a-InGaZnO4 (cooling rate 270 K/ps), O atom (bonded to 1 Ga and 2 Zn; 2.51 Å from the defect) at an O vacancy (charge +2; the missing O was bonded to 1 In, 1 Ga and 1 Zn; nearest metals In at 1.9 Å, Zn at 2.0 Å, Ga at 2.5 Å, Ga at 3.1 Å and Ga at 3.3 Å) | r²SCAN (remark: such values missed their lab check; a learned potential made the glass) | quadrupole coupling C_Q of ¹⁷O: 4.57 MHz | field-gradient asymmetry η: 0.53